Within OFR2, rhombohedral Ba2MnIn2O6 [R-3m] (remark: doubtful: it includes the strain energy of another functional's geometry) is found to have a formation enthalpy of -1.85 eV atom⁻¹.